| formula | case | method | remark | net Ni atom uptake per ALD cycle at 100 °C [atoms/nm²] |
|---|---|---|---|---|
| thermal ALD of Ni on Ni(111) from NiCl2, then (CH3)2NNH2 | doses: 10 Pa for 2 s then 100 Pa for 10 s, with 5 s purges | a mean-field microkinetic model on rev-vdW-DF2 (worse than guessing on published processes) | this model missed its lab check; growth may be false or begin too cold, as the functionals may put it too far downhill; no growth of Ni; growth may be false, as a reactant would probably just condense | 0.00 |